Boltzmann equation in r2SCAN run on Li2HgSiTe4 (space group I-42m) finished: relative coherence contribution to the lattice thermal conductivity at room temperature (BTE, r2SCAN) = 5.15 %, max-to-min anisotropy ratio of the phonon thermal conductivity at room temperature from r²SCAN BTE calculations = 1.42, minimum over directions of the r2SCAN lattice thermal conductivity (LTC) at room temperature = 1.20 W/(m·K), mean relative spectral width of the phonon modes at room temperature from Boltzmann transport theory at the r²SCAN level = 2.94 %, BTE-calculated mean phonon thermal conductivity κph at room temperature using the r²SCAN functional = 1.54 W/(m·K)
DFT-r2SCAN run on rhombohedral BiScO3 (space group R3c, no. 161) finished: shear elastic modulus = 42 GPa, Young modulus = 109 GPa
r2SCAN+rVV10 run on tetragonal Al4Sb3As (space group I-42m, no. 121) finished: ΔHf = -0.3 eV per atom
DFT-r2SCAN run on trigonal Pr3AsSe2 (space group P-3m1, no. 164) finished: volume = 28 Å^3/atom
DFT-r2SCAN run on hexagonal NiZnGa (space group P63/mmc, no. 194) finished: theoretical density = 8.44 g cm⁻³, energy above the convex hull of competing phases = 133 meV atom⁻¹, E_coh per atom = 3.18 eV per atom, electronic density of states at the Fermi level N(EF) = 0.22 per eV per atom
DFT-HSE06 run on monoclinic Li2BeSiS4 (space group Pc, no. 7) finished: computed bandgap energy = 4.7 eV
DFT-r2SCAN run on orthorhombic W2FeB2 (space group Immm, no. 71) (remark: the magnetic order is undecided) finished: magnetic moment = 0.0 μ_B/atom
DFT-r2SCAN run on InAl2P3 (space group Cc) finished: lattice thermal conductivity along the a axis at room temperature from the Boltzmann transport equation with r2SCAN = 25.40 W/(m·K), phonon thermal conductivity along b at room temperature from r²SCAN Boltzmann transport calculations = 21.69 W/(m·K), c-axis lattice thermal conductivity at room temperature from the Boltzmann transport equation with r2SCAN = 26.18 W/(m·K), phonon mean free path at 50% cumulative lattice thermal conductivity at room temperature (BTE, r2SCAN) = 541.6 nm, isotropic average of the lattice thermal conductivity tensor at room temperature without isotopic disorder (phonon Boltzmann equation, r2SCAN meta-GGA) = 24.44 W/(m·K), four-phonon contribution to the total scattering rate of heat-carrying phonons at room temperature (BTE, r2SCAN) = 6.0 %
DFT-r2SCAN run on orthorhombic Ti3GeO8 (space group Cmmm, no. 65) finished: ε∞ (r2SCAN) = 6.24
DFT-r2SCAN run on STAS (Sr3Al3TaSi2O14), (11-21) facet finished: surface energy per unit area = 1.3 J m⁻²
DFT-r2SCAN run on orthorhombic Tb4RuTe (space group Pnma, no. 62) finished: volume = 26 Å^3/atom
r2SCAN with the coupling to phonons run on orthorhombic TmNiSi2 (space group Cmcm, no. 63) finished: electronic heat capacity coefficient calculated with r2SCAN, after any correction for spin-orbit interaction = 4.25 mJ/(mol K²)